## LiAgCl2 (space group Pmn21), neutral hydrogen at an interstitial site, 32-atom simulation cell, +0.5% equibiaxial strain parallel to (001)
PBE results
largest shift of a host atom: 0.500 Å

## Au (space group Fm-3m), neutral N interstitial, 27-atom cell
PBE results
largest shift of a host atom: 0.243 Å

## beta-Si3N4 (space group P63/m), neutral nitrogen self-interstitial, supercell of 28 atoms
PBEsol results
largest shift of a host atom: 0.530 Å

## ordered Hf0.5Zr0.5O2 (space group P-4m2), neutral lithium at an interstitial site, supercell of 24 atoms
PBEsol results
largest shift of a host atom: 0.252 Å

## zircon-type ZrSiO4, neutral oxygen vacancy, supercell of 36 atoms
LDA results
largest shift of a host atom: 0.237 Å

## ordered Zr0.5Ti0.5Si (space group Pmn21), neutral nitrogen at an interstitial site, supercell of 32 atoms
PBEsol results
largest shift of a host atom: 0.152 Å

## Cd2VAsO7 (space group Cm), neutral hydrogen at an interstitial site, supercell of 33 atoms
LDA results
largest shift of a host atom: 0.299 Å

## YNbO4 (space group P2/c), neutral fluorine at an interstitial site, supercell of 24 atoms
PBEsol results
largest shift of a host atom: 0.255 Å

## ordered Mg0.25Zn0.75O (space group P3m1), neutral magnesium self-interstitial, supercell of 32 atoms
r2SCAN results
remark: doubtful: the cell, or its vacuum, may be too small for this result
largest shift of a host atom: 1.601 Å

## Si-I, neutral oxygen at an interstitial site, supercell of 32 atoms
PBEsol results
largest shift of a host atom: 0.408 Å

## MgSnN2 (space group P-6m2), neutral lithium at an interstitial site, supercell of 32 atoms
PBEsol results
largest shift of a host atom: 0.145 Å

## ferroelectric LiTaO3 (space group R3c), neutral hydrogen at an interstitial site, supercell of 40 atoms
PBEsol results
largest shift of a host atom: 1.075 Å

## Al8BC5 (space group R-3m), neutral N interstitial, 42-atom cell
PBEsol results
largest shift of a host atom: 0.406 Å

## ordered PbS0.5Se0.5 (space group R-3m), neutral sulfur self-interstitial, supercell of 28 atoms
PBEsol results
largest shift of a host atom: 1.006 Å

## ordered Al0.25In0.75N (space group P-43m), neutral oxygen at an interstitial site, supercell of 32 atoms
PBEsol results
largest shift of a host atom: 0.764 Å

## HfZrO3S (space group Pmm2), neutral zirconium self-interstitial, supercell of 24 atoms
PBEsol results
largest shift of a host atom: 0.551 Å